DFT results

Rh4Sb3As [Pm] by r2SCAN meta-GGA -> mean Bader basin volume (Rh) 17.1 Å³, mean Bader basin volume (Sb) 19.3 Å³, mean Bader basin volume (As) 17.1 Å³
Ti3SnH2 [Ama2], Mössbauer hyperfine parameters of 119Sn by r2SCAN meta-GGA -> isomer shift against CaSnO3 or SnO2 (Sn) 1.52 mm/s, quadrupole splitting (Sn) -0.14 mm/s, field gradient Vzz (Sn) 1.58 ×10²¹ V/m², field gradient's asymmetry (Sn) 0.43
Na2Sb5O3(SCN)2F9 [P-1] by r²SCAN+rVV10 shifted to the HSE06 gap -> onset of direct absorption at 1 per μm 4.13 eV, calculated onset above band gap 0.07 eV, onset of direct absorption at 10 per μm 4.41 eV, direct absorption at 589 nm 0.00 per μm, efficiency of an ideal solar cell 0.5 μm thick by direct absorption 0.0 %
RbKAgBr3 [P21/m] by r²SCAN+rVV10 -> electron density of states mass 0.61 m_e, effective density of conduction states at 300 K 1.2e+19 per cm³, distance to the next conduction band 1.74 eV, hole mass 3.8 m_e, hole density of states mass 6.7 m_e, effective density of valence states at 300 K 4.3e+20 per cm³
Ca2Zn4SnGe3 [P-4m2] by r2SCAN meta-GGA -> interband ε2 (3 eV) 25, interband ε2 (5 eV) 5.9
SrEuBr2F2 [P4mm] by r²SCAN+rVV10 -> other spins edge below the valence band top 4.17 eV, other spins edge above the conduction band bottom 0.18 eV
Ra2LaCu2TaO8 [P4/mmm] by r2SCAN meta-GGA -> net moment 0.00 μB per atom
Ba2SrAu2 [P4/mbm] by r2SCAN meta-GGA -> shear modulus 11.1 GPa, Young's modulus 29.4 GPa, Poisson ratio 0.32, density 6.98 g/cm³, hydrostatic bulk modulus 27.1 GPa, universal anisotropy index 0.31
Sc3TiNb3N8 [R-3m] by r2SCAN meta-GGA -> mean Bader charge (Sc) 1.84 e, mean Bader charge (Ti) 2.00 e, mean Bader charge (Nb) 2.12 e, mean Bader charge (N) -1.73 e
Mg2Ga2Te5 [P-3m1] by r²SCAN+rVV10 -> quadrupole coupling size (Ga) 21.4 MHz, highest NQR line (Ga) 10.7 MHz
C14H14N2O2S [P-1] by r²SCAN + spin-orbit coupling -> r2SCAN gap with the coupling 2.69 eV
MnPtZn2 [I4/mmm] by r2SCAN meta-GGA -> bulk modulus 145 GPa
KTl2CuCl5 [Ibam] by r²SCAN+rVV10 shifted to the HSE06 gap -> refractive index at 589 nm (along a) 2.13, refractive index at 589 nm (along b) 1.62, refractive index at 589 nm (along c) 1.29
La4CoAg2 [C2/m] by r2SCAN meta-GGA -> bulk modulus 34 GPa
SrLaBi2S6 [P21/c] by r²SCAN+rVV10 -> elastic constant (C11) 84.8 GPa, elastic constant (C12) 24.9 GPa, elastic constant (C13) 44.0 GPa, elastic constant (C22) 88.7 GPa, elastic constant (C23) 44.6 GPa, elastic constant (C33) 80.4 GPa
TiCrAl6 [P4/mmm] by r2SCAN meta-GGA -> energy of formation -0.28 eV per atom
CsRb2BAs2 [C2/c] by r²SCAN+rVV10 -> hole mass (at 16° from a) 1.2 m_e, hole mass (at 16° from the normal to the ab plane) 1.8 m_e, hole mass (along b) 3.4 m_e
AgCu3O4 [P42/m] by r²SCAN shifted to the HSE06 gap -> refractive index at 589 nm (across c) 3.36, refractive index at 589 nm (along c) 3.02
LaZrTa3O11 [C2] by r²SCAN shifted to the HSE06 gap -> onset of direct absorption at 1 per μm 5.23 eV, calculated onset above band gap 0.26 eV, onset of direct absorption at 10 per μm 5.48 eV, direct absorption at 589 nm 0.00 per μm, efficiency of an ideal solar cell 0.5 μm thick by direct absorption 0.0 %
Sr2Ag3RuO6 [C2/m] by r2SCAN meta-GGA -> mean Bader basin volume (Ag) 24.2 Å³, mean Bader basin volume (Sr) 16.9 Å³, mean Bader basin volume (Ru) 10.0 Å³, mean Bader basin volume (O) 13.7 Å³
Sr2Pt5Si4 [Fmmm] by r2SCAN meta-GGA -> interband ε2 (3 eV) 7.6, interband ε2 (5 eV) 6.2
KPbPmBr6 [P-31c] by r²SCAN+rVV10 shifted to the HSE06 gap -> refractive index at long wavelengths 1.88, electronic permittivity 3.53, refractive index at 589 nm 1.94, birefringence at long wavelengths 0.045, birefringence at 589 nm 0.054, Abbe number 22
Fr2TiS3 [Cmcm] by r²SCAN+rVV10 -> distance to the next valence band 0.00 eV
RbK4CuO2Se [P4/mmm] by r²SCAN+rVV10 -> quadrupole coupling size (K) 8.33 MHz, highest NQR line (K) 4.17 MHz, field gradient Vzz (Cu) -9.84 ×10²¹ V/m², field gradient's asymmetry (Cu) 0.00, quadrupole coupling size (Cu) 52.4 MHz, highest NQR line (Cu) 26.2 MHz